Simulation summary

r2SCAN gives hexagonal calcium fluoride phosphate (P63/m, #176) an a-axis lattice constant of 9.357 angstrom and a lattice parameter c of 6.864 angstrom. Experimentally, Ca5(PO4)3F (P63/m) has a = 9.36, c = 6.88 Å (apatite, X-ray diffraction).
RPBE predicts that monoclinic CsBiGeS4 (P21/c, #14) has an a-axis lattice constant of 6.947 angstrom, a unit-cell parameter b of 7.576 angstrom, a lattice parameter c of 20.187 angstrom and an angle β between lattice vectors a and c of 111.90 degrees.